{"compound": "Ge₂SeTe", "space_group": "R3̄m", "method": "PET-OMAD-S (machine-learned potential)", "lowest optical-branch frequency at the BZ center (negative for an imaginary mode) [cm-1]": -77.87}
{"compound": "ZnTiGa2", "space_group": "P4/mmm", "system": "on the lattice of MgTiGa2", "method": "HSE03", "lowest optical-branch frequency at the BZ center (negative for an imaginary mode) [cm-1]": 128.2}
{"compound": "silver gallium telluride", "space_group": "R3m", "method": "PBEsol", "lowest optical-branch frequency at the BZ center (negative for an imaginary mode) [cm-1]": 30.35}
{"compound": "LaFClI", "space_group": "R3m", "system": "-0.75% isotropic strain within the (0001) plane", "method": "rVV10", "lowest optical-branch frequency at the BZ center (negative for an imaginary mode) [cm-1]": 77.38}
{"compound": "GaSnIO6", "space_group": "P312", "method": "PBEsol", "lowest optical-branch frequency at the BZ center (negative for an imaginary mode) [cm-1]": 78.73}
{"compound": "AgCuIn₂Te₄", "space_group": "I4̄2m", "method": "r2SCAN", "lowest optical-branch frequency at the BZ center (negative for an imaginary mode) [cm-1]": 37.43}
{"compound": "Ge₆S₅Se", "space_group": "P3̄m1", "method": "PBEsol", "lowest optical-branch frequency at the BZ center (negative for an imaginary mode) [cm-1]": -88.25}
{"compound": "CsClF₆", "space_group": "R3̄m", "method": "LDA", "lowest optical-branch frequency at the BZ center (negative for an imaginary mode) [cm-1]": 56.63}
{"compound": "CsScS₂", "space_group": "P6₃/mmc", "method": "rVV10", "lowest optical-branch frequency at the BZ center (negative for an imaginary mode) [cm-1]": 49.61}
{"compound": "Cu₂InGa", "space_group": "P4/mmm", "method": "HSE06", "lowest optical-branch frequency at the BZ center (negative for an imaginary mode) [cm-1]": 76.37}
{"compound": "ZnRuGa", "space_group": "Pmmm", "method": "HSE06", "lowest optical-branch frequency at the BZ center (negative for an imaginary mode) [cm-1]": 117.0}
{"compound": "MgZn₃S₂Te₂", "space_group": "R3m", "method": "PBEsol", "lowest optical-branch frequency at the BZ center (negative for an imaginary mode) [cm-1]": 26.95}